## amorphous SiO2 structure of typical density obtained via bond-switching moves, one Ar atom, bottleneck geometry for a single cell: centre to nearest atom of the empty glass 2.33 Å, ring composition 7 Si and 7 O, shortest guest–glass separation Ar···O 2.58 Å
r2SCAN on r2SCAN+rVV10 geometries results
remark: the same calculation in r2SCAN+rVV10 missed its lab check on average over such films; the glass is a bond-switching model
permeation barrier (highest point on the lowest-barrier path through the glass, relative to the free gas): 1.08 eV
activation energy for diffusion, from the most stable site to the top of the easiest path through the glass: 1.12 eV

## organosilicate glass (SiCOH) with CH3/Si = 2/3 (Si27C18O45H54 model), one HCl molecule, one amorphous cell, at the diffusion path's bottleneck, nearest atom 1.82 Å from its center in the gas-free matrix, minimum penetrant–matrix distance H–H 2.24 Å
rev-vdW-DF2 on r2SCAN+rVV10 geometries results
remark: not checked against measurements; the glass is a bond-switching model; a lower path may be missing
permeation barrier (highest point on the lowest-barrier path through the glass, relative to the free gas): 0.15 eV
activation energy for diffusion, from the most stable site to the top of the easiest path through the glass: 0.56 eV